Computed values

At the PBEsol level, HgZn3Te2S2 [Cm, #8] shows a highest phonon frequency at q = 0 for the cell used in the calculation of 258.6 cm⁻¹ and a mixing energy relative to HgZn3S4 and HgZn3Te4 in the Cm structure of 68.20 meV atom⁻¹.
According to PBEsol, Mg2NiO3 [Immm, #71] (-0.5% [100] uniaxial strain) has a highest phonon frequency at q = 0 for the cell used in the calculation of 540.5 cm⁻¹, a largest local magnetic moment (spin contribution) of 1.450 Bohr magnetons, a strain energy of 0.207 meV atom⁻¹ and an applied uniaxial stress (σ > 0 for tension) of -1.454 GPa.
According to r2SCAN+D3(BJ), RaSrPd2O6 [P3m1, #156] has a highest phonon frequency at q = 0 for the cell used in the calculation of 620.2 cm⁻¹.
At the r²SCAN level, K2PtSeS [C2/c] shows a highest phonon frequency at q = 0 for the cell used in the calculation of 311.4 cm⁻¹ and a mixing energy relative to K2PtSe2 and K2PtS2 in the Immm structure of 7.677 meV atom⁻¹.
According to rigid-ion Morse (force field), MgZn3Si2O8 [Cm, #8] has a highest phonon frequency at q = 0 for the cell used in the calculation of 879.7 cm⁻¹.
According to HSE06, Rb2VF4 [I4/mmm, #139] (biaxial ε∥ = -1%, (001) plane) has a highest phonon frequency at q = 0 for the cell used in the calculation of 515.0 cm⁻¹, a largest local magnetic moment (spin contribution) of 2.429 Bohr magnetons, a strain energy of 1.254 meV atom⁻¹ and an average of the two in-plane principal stresses (tension taken as positive) of -1.173 GPa.
At the r²SCAN level, CaMgY4O8 [Amm2, #38] shows a highest phonon frequency at q = 0 for the cell used in the calculation of 605.3 cm⁻¹.
At the r²SCAN level, AlInV2O8 [C2/m, #12] shows a highest phonon frequency at q = 0 for the cell used in the calculation of 984.1 cm⁻¹ and a mixing energy relative to InVO4 and AlVO4 in the Cmcm structure of -4.434 meV atom⁻¹.